First-principles data

1. SiHCl3* scission to SiHCl2* + Cl* on Si-terminated PtSi (011) (axis convention b < a < c) precovered by 5.1 F nm⁻², periodic surface cell of 1.58 square nanometres: r2SCAN+rVV10//rev-vdW-DF2 (remark: the same calculation in rev-vdW-DF2 missed its lab check on clean surfaces' barriers; the surface itself rearranges; the layer rearranges into a higher form than its reference, and a lower one may exist) E_a,rev (from separately adsorbed products) 1.72 eV
2. reaction SiH2I2* → SiHI2* + H* on Si-terminated NbSi2(10-12) precovered with 3.9 N(CH3)2 per nm², periodic surface cell of 1.53 square nanometres: rev-vdW-DF2 (remark: this method missed its lab check on clean surfaces' barriers; the surface itself rearranges; a bond is so stretched that an adsorbate may be little more than its pieces; the layer rearranges into a higher form than its reference, and a lower one may exist; an adsorbed state may be short-lived; only an estimate, as no saddle converged) E_a,rev (from separately adsorbed products) 1.20 eV